DFT results

IrNiSe4 (C2/m, #12)
functional: HSE03
average DOS within approximately ±0.4 eV of the Fermi level: 0.320 states/eV per atom

Ta4AlSi(100) surface (I422, #97), 9.3 Å slab
functional: MACE-MPA-0 (machine-learned potential)
E_surf: 2.52 J m-2

WIr2Al (P4/mmm, #123)
functional: r2SCAN meta-GGA
average DOS within approximately ±0.2 eV of the Fermi level: 0.207 states/eV per atom
average Fermi velocity: 9.220 10⁵ m/s

ReFe2Al3 (P2/m, #10)
functional: DFT (PBEsol)
a: 4.199 Å
lattice parameter b: 2.856 Å
cell parameter along the c axis: 6.585 Å
density ρ: 8.408 g/cm³
nearest-neighbor distance averaged over all atoms: 2.473 Å
mean bond length at the Re site for 14-fold coordination: 2.721 Å